{"formula": "hydroxylated monoclinic ZrO2(-111) surface (4.5 bridging OH/nm²)", "case": "surface O atom (bonded to Zr, and to Zr of the adsorbate; 0.6 Å above the adsorbate-free surface's top heavy atom) beside the adsorbed product of the step (O)2Zr(NMe2)2* + H2O → (O)2Zr(NMe2)(OH)* + HNMe2 (earlier: Zr(NMe2)4 binds at O-H and loses NMe2 as HNMe2, then the grafted group loses NMe2 as HNMe2 to another O-H), adsorption density 0.75 nm⁻²", "xc": "r2SCAN+rVV10", "remark": "the product may have lower forms", "bond length O-Zr [Å]": 2.05, "bond length O-Zr (to the adsorbate) [Å]": 1.90}